First-principles data

Within MACE-MPA-0 (machine-learned potential), KSc2NbO6 (potassium scandium niobium oxide) in R3 is found to have an elastic constant C44 of 41.64 GPa, a Poisson's ratio (Hill average) of 0.291, a longitudinal speed of sound in a polycrystal of 6.745 km/s, a transverse speed of sound in a polycrystal of 3.663 km/s and an elastic Debye temperature of 514.1 K.
Hg3STe2 in P3m1 was studied in GAM, where its elastic constant C44 equals 9.86 GPa, its Poisson's ratio (Hill average) equals 0.355, its longitudinal speed of sound in a polycrystal equals 2.472 km/s, its transverse speed of sound in a polycrystal equals 1.173 km/s and its elastic Debye temperature equals 119.3 K.
Within SevenNet-0 (machine-learned potential), TiTaGe (titanium tantalum germanide) in I4/mmm is found to have an elastic constant C44 of 48.80 GPa, a Poisson's ratio (Hill average) of 0.368, a longitudinal speed of sound in a polycrystal of 4.802 km/s, a transverse speed of sound in a polycrystal of 2.192 km/s and an elastic Debye temperature of 285.0 K.
Ni2CdZnSe4 (nickel cadmium zinc selenide) in I-42m was studied in PET-OMat-S (machine-learned potential), where its elastic constant C44 equals 16.23 GPa, its Poisson's ratio (Hill average) equals 0.406, its longitudinal speed of sound in a polycrystal equals 3.692 km/s, its transverse speed of sound in a polycrystal equals 1.469 km/s and its elastic Debye temperature equals 175.6 K.